| Compound | Case | Method | Remark | Log10 of the desorption rate constant in s⁻¹ (200 °C) | Log10 of the desorption rate constant in s⁻¹ (300 °C) | Log10 of the desorption rate constant in s⁻¹ (400 °C) |
|---|---|---|---|---|---|---|
| Ru(dmbd)(CO)3 adsorbed on Al/Ru-terminated RuAl(110) | dmbd: 2,3-dimethylbutadiene | detailed balance with unit sticking on r2SCAN+rVV10//rev-vdW-DF2 | the same calculation in rev-vdW-DF2 missed its lab check on binding energies; some starts fell apart, so it may be short-lived; the slab's lower magnetic state isn't used | -18.0 | -11.3 | -6.6 |
| Ru(chd)(CO)3 adsorbed on Ru(10-15) | chd: 1,3-cyclohexadiene | detailed balance with unit sticking on r2SCAN+rVV10//rev-vdW-DF2 | the same calculation in rev-vdW-DF2 missed its lab check on binding energies; some starts fell apart, so it may be short-lived | -34.6 | -25.1 | -18.5 |
| AlI adsorbed on Al-terminated Ni2Al3(10-11) | - | detailed balance with unit sticking on rev-vdW-DF2 | this method missed its lab check on binding energies | -7.8 | -3.7 | -0.8 |
| CH3CHNCH3 adsorbed on Al/Cu-terminated θ-CuAl2 (101) slab | - | detailed balance with unit sticking on optB88-vdW//rev-vdW-DF2 | the same calculation in rev-vdW-DF2 missed its lab check on binding energies | 3.7 | 6.3 | 8.0 |
| CH3OH on the (100) surface of rhodium | - | detailed balance with unit sticking on optB88-vdW//rev-vdW-DF2 | the same calculation in rev-vdW-DF2 missed its lab check on binding energies | 8.9 | 10.0 | 10.7 |
| cyclo[C(CH3)CH2CH2CH2CH] adsorbed on Hf/N-terminated HfN(100) | - | detailed balance with unit sticking on r2SCAN+rVV10//rev-vdW-DF2 | the same calculation in rev-vdW-DF2 missed its lab check on binding energies | 1.6 | 4.5 | 6.5 |
| CH3I adsorbed on Si-terminated Mo5Si3(110) | - | detailed balance with unit sticking on r2SCAN+rVV10//rev-vdW-DF2 | the same calculation in rev-vdW-DF2 missed its lab check on binding energies | 5.4 | 7.1 | 8.2 |